[rev-vdW-DF2] S₇SeTi₂Zr₂ in No. 8: enthalpy of mixing ΔH_mix from the P2/m end members ZrTiSe₄ and ZrTiS₄ = -1.765 meV/atom
[rev-vdW-DF2] S₃Se₅Ti₂Zr₂ in No. 8: enthalpy of mixing ΔH_mix from the P2/m end members ZrTiSe₄ and ZrTiS₄ = -3.957 meV/atom